DFT results

NaBiCl4 (space group P21/c) was studied in DFT (r2SCAN), where its crystal density equals 3.61 g cm⁻³, its decomposition energy (negative if stable) equals 22 meV per atom and its cohesive energy E$_{c}$ equals 2.86 eV per atom. the Li-Ru-Rh compound LiRu$_{7}$Rh$_{4}$ (space group P-6m2, No. 187) was studied in DFT (r2SCAN), where its ΔE$_{f}$ equals -0.02 eV per atom.